L21 InCu$_{2}$Lu by DFT-PBE => a 6.563 angstrom, mass per unit volume 9.793 g/cm^3, average nearest-neighbor distance 2.842 angstrom, smallest interatomic separation 2.842 angstrom [observed: a = 6.509 Å (MnCu2Al type)]
Ge4STe3 (Pm) by DFT-PBEsol => a 4.209 angstrom, unit-cell parameter b 4.063 angstrom, c-axis lattice parameter 11.66 angstrom, angle β between the conventional lattice vectors a and c 92.25 deg
Sc3InN4 (R-3m) by DFT-PBE => a 3.234 angstrom, c-axis lattice parameter 31.39 angstrom, mass per unit volume 5.354 g/cm^3, average nearest-neighbor distance 2.266 angstrom, smallest interatomic separation 2.246 angstrom
AlGa$_{4}$As$_{5}$ (No. 160), In-for-Ga substitution (In$_\text{Ga}$) (site 1 of 4), 1 of 12 replaced by DFT-PBE => a 4.093 angstrom, c-axis lattice parameter 50.11 angstrom, average nearest-neighbor distance at the 4-coordinate dopant site 2.630 angstrom, relative change in volume per atom 1.371 %
AlAg$_{4}$ (No. 166), In-for-Ag substitution (In$_\text{Ag}$) (next to 9 Ag and 3 Al), doped with 3.57% indium by DFT-r2SCAN => a 2.923 angstrom, c-axis lattice parameter 34.65 angstrom, average nearest-neighbor distance at the 12-coordinate dopant site 2.921 angstrom, relative change in volume per atom 0.982 %
tetragonal InTe (I4/mcm) by DFT-PBE => a 8.629 angstrom, c-axis lattice parameter 7.231 angstrom, mass per unit volume 5.981 g/cm^3, average nearest-neighbor distance 3.049 angstrom, average bond length from In to its 4 closest atoms 3.245 angstrom [observed: a = 8.44, c = 7.13 Å (TlSe type), density 6.29 g/cm³ (298 K)]
W$_{3}$GeSi$_{5}$ (No. 42) by DFT-PBEsol => a 4.555 angstrom, unit-cell parameter b 13.67 angstrom, c-axis lattice parameter 7.872 angstrom
WTaSe2Te2 (P3m1), Sb substituting for Se (next to 3 W), 1 in 8 by rev-vdW-DF2 => a 3.522 angstrom, c-axis lattice parameter 13.37 angstrom, average nearest-neighbor distance at the 3-coordinate dopant site 2.746 angstrom, relative change in volume per atom 0.520 %